DFT results

At the r2SCAN level, hexagonal GdCo3Ga2 (P6/mmm) (remark: the magnetic order is undecided) shows a net magnetization of 0.66 μB/atom.
According to HSEsol, monoclinic Ag16Al16Te7Se24S (C2) has a net magnetization of 0.00 μB/atom.
According to r2SCAN, tetragonal Ni2O(PO4) (I4_1/amd) (remark: the magnetic order is undecided) has a net magnetization of 0.00 μB/atom.
According to r2SCAN, trigonal Ti2W (P-3m1) has a net magnetization of 0.00 μB/atom.
At the r2SCAN level, ErHf3N4 (Pm-3m) (remark: 4f moments left out) shows a net magnetization of 0.00 μB/atom.
At the r2SCAN+rVV10 level, L12 ScAl3 (Pm-3m) shows a net magnetization of 0.00 μB/atom.
According to r2SCAN, tetragonal TaW4Mo4 (I4/mmm) has a net magnetization of 0.00 μB/atom.
According to r2SCAN+U, hexagonal CrP3O9 (P-6c2) has a net magnetization of 0.00 μB/atom.